Computed values

- B1 Cu6 Sn2 [Fm-3m]: r2SCAN+rVV10 (remark: doubtful) electronic DOS in a window of about ±0.2 eV centered on the Fermi energy 0.330 states/eV per atom
- ScZr2Si [I-4m2], on the lattice of ScZr2Al: SCAN electronic DOS in a window of about ±0.2 eV centered on the Fermi energy 1.086 states/eV per atom, average electron speed at the Fermi level 2.592 10⁵ m/s
- Al1 C2 Se1 Ti4 [P-6m2]: HSE06 electronic DOS in a window of about ±0.2 eV centered on the Fermi energy 0.174 states/eV per atom
- gamma'-molybdenum monocarbide: HISS electronic DOS in a window of about ±0.2 eV centered on the Fermi energy 0.252 states/eV per atom
- WRh2Al [P4/mmm]: PBEsol (remark: doubtful: the average over energy may be far from the value at the Fermi level itself, and can even change the other way) electronic DOS in a window of about ±0.2 eV centered on the Fermi energy 0.305 states/eV per atom, average electron speed at the Fermi level 6.076 10⁵ m/s
- Hf2TiN2 [R-3m], on the lattice of Hf2ZrN2: optB86b-vdW electronic DOS in a window of about ±0.2 eV centered on the Fermi energy 0.530 states/eV per atom
- Ni6 Ta1 Tl1 [P4/mmm]: LDA electronic DOS in a window of about ±0.2 eV centered on the Fermi energy 0.176 states/eV per atom
- Sc2 Sn1 Te1 [R3m]: r2SCAN electronic DOS in a window of about ±0.2 eV centered on the Fermi energy 0.270 states/eV per atom, average electron speed at the Fermi level 3.642 10⁵ m/s, ħω_p (directional average) 2.031 eV, Drude plasma frequency for light polarized in the basal plane 1.882 eV, intraband plasma frequency ωp (E ∥ c) 2.301 eV, direction-averaged ρλ 55.34 10⁻¹⁶ Ω m²
- As2 In4 N1 P1 [R3m], under uniaxial strain of +1% in the [1-100] direction: r2SCAN electronic DOS in a window of about ±0.2 eV centered on the Fermi energy 0.078 states/eV per atom, strain energy Es 0.503 meV per atom, uniaxial tensile stress (negative in compression) 0.677 GPa
- In2 Sb1 [P63/mmc]: LDA (VWN) (remark: doubtful) electronic DOS in a window of about ±0.2 eV centered on the Fermi energy 0.375 states/eV per atom
- C1 Ge2 Sn1 [R3m]: PBEsol electronic DOS in a window of about ±0.2 eV centered on the Fermi energy 0.079 states/eV per atom, GH 56.25 GPa, Young's modulus (Voigt–Reuss–Hill average) 139.3 GPa, single-crystal elastic constant C11 172.4 GPa, single-crystal elastic constant C12 51.49 GPa, single-crystal elastic constant C13 37.09 GPa
- Co1 Cu1 Ti1 W1 [Pmmm], uniaxial [001] strain of +2%, laterally clamped: r2SCAN electronic DOS in a window of about ±0.2 eV centered on the Fermi energy 0.869 states/eV per atom, average electron speed at the Fermi level 3.858 10⁵ m/s